the study of a defect (r²SCAN+rVV10, against HSE06's band edges, with one trapped carrier's self-interaction removed) run on rhombohedral Te₇O₆F₃₀ in R-3, Sn_Te finished: defect's formation energy in mid-gap, under the growth that favours it = 3.05 eV
r²SCAN+U run on monoclinic CaCo₃P₄O₁₄ in P2₁/c finished: net moment = 0.00 μB per atom
r²SCAN run on (111) monoclinic BiSn₄In surface in C2/m (remark: on (111), C next to In, O to In and Sn) finished: barrier to splitting adsorbed CO2 in r2SCAN = 1.70 eV, barrier to splitting gaseous CO2 in r2SCAN = 1.652 eV, transition-state energy for splitting CO2 in r2SCAN = 1.65 eV
r²SCAN run on hexagonal Ta₂HfGeC₂ in P6₃/mmc finished: density = 13.02 g/cm³, energy above competing phases = 22 meV/atom, cohesive energy = 7.62 eV/atom, states at Fermi level = 0.36 per eV per atom
r²SCAN run on ErCoC2 in Amm2 (remark: 4f moments left out) finished: net moment = 0.00 μB per atom
r²SCAN run on monoclinic Zr₂Sc₆O in C2/m finished: density = 4.05 g/cm³, energy above competing phases = 59 meV/atom, cohesive energy = 4.93 eV/atom, states at Fermi level = 1.09 per eV per atom
DD-RSH-CAM, as a correction to r²SCAN run on (110) chalcopyrite magnesium germanium arsenide surface finished: electron affinity by DD-RSH-CAM = 3.73 eV, ionisation energy by DD-RSH-CAM at the most stable face = 5.42 eV
RPBE against the same mixture relaxed again run on monoclinic Ta₄Cu₂O₁₁ in C2/c, compare: mixture finished: energy in RPBE above the mixture of its competing phases = 37 meV per atom
r²SCAN+rVV10 run on (110) tetragonal Sn₂Ba₃ surface in P4/mbm finished: work function = 2.33 eV
HSE06 run on triclinic nickel metavanadate finished: calculated least direct gap = 3.11 eV
HSE06 run on orthorhombic TiNaKO₃ in Cmcm finished: net moment = 0.00 μB per atom
r²SCAN with the RPA's correction run on tetragonal AuPd₂Mg in I4/mmm finished: mean energy of a set of vacancies with the RPA's correction = 1.48 eV